amorphous In-Ga-Zn oxide (In:Ga:Zn = 1:2:1), O atom (bonded to 2 Ga and 1 Zn; 2.65 Å from the defect) at an O vacancy (charge 0; the missing O was bonded to 2 Ga and 2 Zn; nearest metals Ga at 1.3 Å, Zn at 1.8 Å, Zn at 2.0 Å, Ga at 2.4 Å and Ga at 3.2 Å)
functional: LAK on r2SCAN geometries
remark: such values missed their lab check; a learned potential made the glass; includes a lasting rearrangement of the glass
¹⁷O quadrupolar coupling constant C_Q: 5.36 MHz

amorphous In-Ga-Zn oxide (In:Ga:Zn = 3:2:1), Zn atom (bonded to 4 O; to 5 O without the defect; 3.66 Å from the defect) at an O vacancy holding one H (charge +1; as H on metal; the missing O was bonded to 1 In, 2 Ga and 1 Zn; nearest metals Ga at 1.8 Å, In at 2.0 Å, Ga at 2.6 Å, Zn at 3.1 Å and Ga at 3.2 Å)
functional: HSE06 on r2SCAN geometries
remark: such values missed their lab check; a learned potential made the glass
⁶⁷Zn quadrupole coupling C_Q (eQV_zz/h): 16.7 MHz

HF2⁻-induced splitting of the Zr–O bond in a water-solvated zirconium silicate cluster (Zr(OH)3-OSi(OH)3), 3 additional explicit waters, etchant concentration 1 mol/L, via initial coordination of the entering group to the metal
functional: ωB97M-V/SMD//B3LYP-D4
remark: this method missed its lab check; includes the metal's uptake of water; the metal may hold too few waters; forms with a further bridge, which can be much lower, were left out
ΔG of TS1 for Zr-F bond formation at 25 °C with respect to the separate reactants: -21.8 kJ/mol

Ti–O bond cleavage in Ti(OH)3-OTi(OH)3 (a cluster model of TiO2) by HF in aqueous solution, 1 supplementary explicit water, [etchant] 1 mol/L, the new group coordinating to the metal as the first step
functional: ωB97M-V/SMD//B3LYP-D4
remark: this method missed its lab check; includes the metal's uptake of water; the metal may hold too few waters; forms with a further bridge, which can be much lower, were left out
Eel(reactant complex) − Eel(separated reactants): -39.0 kJ/mol
ΔE_elec of TS1 (Ti–F formation, H transfer) vs. separated reactants: -36.0 kJ/mol
electronic energy, with respect to the isolated reactants, of the intermediate with the bond unbroken and a new group other than H2O bound to the metal centre: -96.1 kJ/mol
relative electronic energy of TS2 (Ti-O scission, separated reactants as zero): -56.0 kJ/mol
electronic energy change from the isolated reactants to the product complex: -57.6 kJ/mol

amorphous oxide of Ga and Zn in the atomic ratio 1:1, Zn atom (neighbours O at 1.91, 1.94, 1.97 and 2.47 Å; nearest metal Ga at 2.80 Å; 2.73 Å from the defect) at an O vacancy (charge +2; the missing O was bonded to 2 Ga and 1 Zn; nearest metals Ga at 2.0 Å, Ga at 2.4 Å, Zn at 2.7 Å, Ga at 3.5 Å and Ga at 3.7 Å)
functional: LAK ΔSCF on r2SCAN geometries
remark: not checked against measurements; a learned potential made the glass; without the cell's charged background, about 0.2 eV higher per unit of positive charge
ΔBE(Zn 2p) relative to the Zn mean in the defect-free film: 0.73 eV

solid Fe(C8H7)(C5H5) (C8H7 has SMILES CC#Cc1ccc[cH-]1), molecular crystal, space group P-1, 4 formula units per primitive cell
functional: PBE0-D4//rev-vdW-DF2
remark: the same calculation in rev-vdW-DF2 missed its lab check on differences between like compounds
E_sub (no ZPE or thermal corrections): 91.5 kJ/mol
enthalpy of sublimation at 298 K: 85.6 kJ/mol
van der Waals (D4) contribution to the static-lattice sublimation energy: 94.9 kJ/mol

thermally driven atomic layer deposition of RhSi on RhSi(011) (MnP prototype, b < a < c, Si termination) with the [RhCl(PF3)2]2 half-cycle followed by the Si3H8 half-cycle, doses: 10 Pa for 2 s then 100 Pa for 10 s, with 5 s purges
functional: a mean-field microkinetic model on rev-vdW-DF2 (worse than guessing on published processes)
remark: this model missed its lab check; growth from the precursor alone may be false; some by-products' volatility is assumed; saturation is unsure, as dense layers rebuild the surface; no growth of RhSi, with solid SiP favoured; that may be false, as this functional puts deposition too far uphill
net Rh GPC at 200 °C: 0.043 atoms/nm²
net Si GPC at 200 °C: 0.058 atoms/nm²

GeO2-on-germanium system with (110) substrate orientation, O atom (bonded to 2 Ge at 1.74 to 1.77 Å with an angle of 132°; 3.3 Å from the defect's centre; 0.6 Å into the amorphous GeO2 from the interface) at a Ge dangling bond (backed by three Ge) (charge 0; spin moment 1 μB; 0.9 Å into the Ge from the interface) in a stack
functional: HSE06
remark: one small model of the interface
ground-state IAO charge of O: -0.81 e

reaction MoBr4(g) + 3 SiH4(g) → MoSi2(s) + SiBr4(g) + 6 H2(g)
functional: rev-vdW-DF2
remark: this method missed its lab check, putting depositions too far uphill
electronic contribution to the reaction energy: -3.99 eV
Gibbs free energy change at 200 °C for gaseous reactants and products each at 1 bar: -5.30 eV
Gibbs free energy change at 300 °C for gaseous reactants and products each at 1 bar: -5.54 eV
Gibbs free energy change at 400 °C for gaseous reactants and products each at 1 bar: -5.79 eV

ScAl (Pm-3m, #221), vacancy-mediated migration of Re, starting from Re_Sc + V_Sc, lowest-energy pair with Re moved to the Al site
functional: r2SCAN
Bader charge on Re at the saddle point: -3.56 e
transition-state rhenium magnetic moment: 0 Bohr magnetons
relaxation volume at the saddle point: -15.7 Å³
nearest rhenium-aluminum distance at the transition state: 2.64 Å
nearest rhenium-scandium distance at the transition state: 2.83 Å

gaseous Ir(OH), name: hydroxoiridium
functional: binary-encounter-Bethe (BEB) theory on G0W0 levels//ωB97X-D3(BJ)
remark: not checked against measurements
total EI cross section (10 eV): 0.392 Å²
total EI cross section (12 eV): 1.31 Å²
total EI cross section (15 eV): 2.78 Å²
total EI cross section (20 eV): 4.89 Å²
total EI cross section (30 eV): 7.43 Å²
total EI cross section (50 eV): 9.30 Å²

(0001) face of beta-Si3N4 carrying 6.0 NH2 and 6.0 NH groups per square nanometer, etch step (*N)2(*NH)Si(SH) + HCl(g) → (*N)2(*NH)SiCl + H2S(g) (HCl replacing SH), lateral cell size: 1.50 nm²
functional: r2SCAN+rVV10
remark: the saddle may be that of another motion; charges from the smooth valence density
atoms-in-molecules charge on the reacting silicon atom in the transition structure: 2.93 e
atoms-in-molecules charge on the reacting sulfur atom in the transition structure: -0.19 e
atoms-in-molecules charge on the reacting chlorine atom in the transition structure: -0.75 e
atoms-in-molecules charge on the reacting hydrogen atom in the transition structure: 0.20 e

monoclinic ZrO2, C–Sr defect pair (C_O–Sr_Zr), charge +1, spin 1/2, on the O site with 3 Zr at a mean 2.09 Å, about C1 symmetry, nucleus: O with 1 C at 1.44 Å and 4 Zr at 2.24 to 2.71 Å, 1.44 Å from the atom with the most spin
functional: r2SCAN on HSE06 geometries
remark: this charge is never the stable one; in a test radical the isotropic part was over 25% off the all-electron value
Fermi contact hyperfine coupling a_iso of ¹⁷O: -13.7 MHz
uniaxial hyperfine constant b of the oxygen-17 nucleus (A∥ = a + 2b): -7.97 MHz

Al8Mo3 (C2/m, #12), O–vacancy defect pair (O_i–V_Mo), V_Mo on Wyckoff 4i, β = 101°
functional: PBEsol + defect scattering theory
remark: not checked against measurements; only the initial slope, as a whole at.% may add far less; may not be converged with the cell's size
average residual resistivity per at.% over crystal directions, dilute limit: 15300 μΩ cm per at.%

zinc-blende GaSb (F-43m, #216), Sc at the Ga position, ground-state configuration in each charge state
functional: DD-r2SCAN
remark: not checked against measurements
relaxation volume in charge state 0: 15.5 Å³
rate of change of formation energy with (001) in-plane biaxial tensile strain at charge 0: -61 meV/%
strain coefficient of the formation energy for uniaxial stress along [110], tension positive, charge state q = 0: -30 meV/%

W2C (P-31m, #162), chlorine trapped by the carbon vacancy, symmetry-distinct C site of lowest energy, 6 Cl–W and 7 Cl–C contacts, vacancy creation included, Cl2 gas and elemental C as reservoirs
functional: r2SCAN
remark: not checked against measurements
solution energy E_sol excluding zero-point energy: 4.38 eV
heat of solution with zero-point correction: 4.42 eV

CNH2* → CNH* + H* on the Al-terminated D0₂₃ ZrAl3(110) surface
functional: r2SCAN+rVV10//rev-vdW-DF2
remark: the same calculation in rev-vdW-DF2 missed its lab check
activation energy from the adsorbed reactant: 1.23 eV

AlCl2I* → AlClI* + Cl* step on the (101) face of Al/Cu-terminated θ-CuAl2
functional: RPBE//rev-vdW-DF2
activation energy from the adsorbed reactant: 0.08 eV
ETS relative to the gas-phase reactant: -0.75 eV

aqueous cleavage of the Si-O bond of Si(OH)2-O in the ring Si(OH)2O(SiH2O) (a cluster model of strained SiO2) by HF with H3PO4, 3 additional explicit water molecules, 1 M preassociated etchant, associative pathway
functional: ωB97M-V/SMD//B3LYP-D4
remark: this method missed its lab check; the change with temperature is unreliable
ΔG‡(80 °C, largest rise from reactants or any earlier minimum): 33.0 kJ/mol
base-10 logarithm of the per-bond Eyring rate in s⁻¹ at 80 °C and a pre-associated etchant concentration of 1 mol L⁻¹: 8.0
ΔG‡(160 °C, largest rise from reactants or any earlier minimum): 48.7 kJ/mol
base-10 logarithm of the per-bond Eyring rate in s⁻¹ at 160 °C and a pre-associated etchant concentration of 1 mol L⁻¹: 7.1

IrSi (Pnma, #62), Li in an interstitial position
functional: r2SCAN
remark: not checked against measurements
heat of solution of Li from bulk lithium: 0.47 eV

a-InGaZnO (In:Ga:Zn = 2:3:1), Ga atom (bonded to 5 O; 3.67 Å from the defect) at an O vacancy (charge +2; the missing O was bonded to 1 In, 2 Ga and 1 Zn; nearest metals Zn at 2.2 Å, Ga at 2.3 Å, Ga at 2.3 Å, In at 2.5 Å and Ga at 3.3 Å)
functional: LAK on r2SCAN geometries
remark: such values missed their lab check; a learned potential made the glass; includes a lasting rearrangement of the glass
C_Q (e²qQ/h) of ⁷¹Ga: 12.6 MHz

I-terminated Ge(100)-(2×1), one I per dimer atom, etch step (*Ge)2(*GeI)GeI + Br(g) → (*Ge)2GeIBr + *GeI• (Br• breaking the Ge-Ge dimer bond), in-plane supercell area: 1.28 nm2
functional: r2SCAN+rVV10
remark: this method missed its lab check on barriers; its electronic state is in doubt; semilocal DFT tends to lower or remove radicals' barriers; the etchant has already bound at the start; the saddle may be that of another motion; without the halogen atom's spin-orbit coupling
energy of the transition state relative to the isolated reactants: -0.55 eV

diamond cubic Si (Fd-3m, #227), Te–Te defect pair (Te_Si–Te_Si), q = +1, S = 1/2, approximately C_3v symmetry
functional: PBEsol on HSE06 geometries
remark: probably depends on the cell's size
N↑ − N↓ summed over all Si atoms: 0.95 electrons
N↑ − N↓ summed over all Te atoms: 0.04 electrons

zircon (ZrSiO4), N at the O position, net magnetization 2 μB (q = +3), 1 μB (q = +2), metastable geometry for q = +2
functional: HISS
remark: one charge is never the lowest (negative U); the same atoms are lower as another defect; this method missed its lab check
(+3/+2) thermodynamic transition level above the valence band edge: 2.30 eV
(+3/+2) thermodynamic transition level below the conduction band edge: 5.11 eV

diamond(111) surface, 1 ML H (one per top C atom), etch step (*C)2CH2 + H(g) → (*C)CH3 + *C• (H• breaking the C-C back bond; once the site has reacted with 1 H2), in-plane supercell area: 0.88 nm2
functional: HSE06-D3(BJ)//r2SCAN+rVV10
remark: this method missed its lab check on barriers; its electronic state is in doubt; semilocal DFT tends to lower or remove radicals' barriers
energy barrier for the back reaction: 2.28 eV

SiC (F-43m), interstitial He at the C core of the 90° Shockley partial, Burgers vector 1/6⟨112⟩, line along ⟨110⟩, glide plane (111), core structure: glide set, with the double-period reconstruction, one defect per 12.3 Å of line
functional: r2SCAN
remark: this method missed its lab check in Si
dislocation binding energy for a Fermi level 0.52 eV above the valence band maximum, positive if attractive: 1.19 eV
dislocation binding energy for a Fermi level 1.72 eV above the valence band maximum, positive if attractive: 1.19 eV

pristine NiSi(010) in the Pnma setting with b as the smallest lattice parameter, Cl atom (bonded to Si) of intact adsorbed SiMe2Cl2, surface coverage 0.89 nm⁻²
functional: PBEsol ΔSCF on r2SCAN+rVV10 geometries
remark: its lab check passed, but had no case like this; the thin slab distorts; the surface is metastable, as it has a lower form; at best metastable, as a reacted form is lower
Cl 2p3/2 binding energy (referenced to the Fermi level, calibrated to one measured line): 200.34 eV

gaseous SnCl2(OiPr), name: dichloro(isopropoxo)tin
functional: binary-encounter-Bethe (BEB) theory on G0W0 levels//ωB97X-D3(BJ)
remark: not checked against measurements
kiz (Maxwellian, Te = 2 eV): 4.2e-16 m³/s
kiz (Maxwellian, Te = 3 eV): 3.8e-15 m³/s
kiz (Maxwellian, Te = 5 eV): 2.7e-14 m³/s
kiz (Maxwellian, Te = 10 eV): 1.5e-13 m³/s

amorphous oxide of Ga and Zn in the atomic ratio 5:1, O atom (bonded to 3 Ga at 1.83 to 2.06 Å), defect-free, melt-quenched sample 7
functional: r2SCAN with semicore states
remark: such values missed their lab check; a learned potential made the glass
¹⁷O quadrupolar coupling constant C_Q: 4.92 MHz

the reaction CH2CH* → CH2* + CH* on Al/Cu-terminated η2-CuAl(001) (axes b < c < a)
functional: r2SCAN+rVV10//rev-vdW-DF2
remark: the same calculation in rev-vdW-DF2 missed its lab check
activation energy from the adsorbed reactant: 1.49 eV

hexagonal MoTe2, Sn at the Mo position
functional: r2SCAN+rVV10
remark: this charge state isn't settled
Bader charge on Sn for defect charge state q = +1: 0.85 e
Bader charge on Sn for defect charge state q = 0: 0.85 e

bare W(110), band of the antisymmetric deformation of CH3 bonded to C (4 modes per cell) at the reacting site after the step Ru(dmbd)(CO)3 → Ru(dmbd)(CO)2* + CO* (dmbd = 2,3-dimethylbutadiene), 1.1 nm² cell
functional: PBEsol
remark: such values missed their lab check in r2SCAN+rVV10; the product may have lower forms
harmonic freq. (intensity-weighted avg.): 1419 1/cm